Ba2Nb5O9 in P4/mmm | r²SCAN | bulk modulus K: 194 GPa
Au4Cu2Zn3 in C2/m, no. 12 | r²SCAN | bulk modulus K: 138 GPa
IrNb5Pt4 in P4/mmm, no. 123 | r²SCAN | bulk modulus K: 252 GPa
C12H7N2O7Pr in Cc | r2SCAN+rVV10 | bulk modulus K: 36 GPa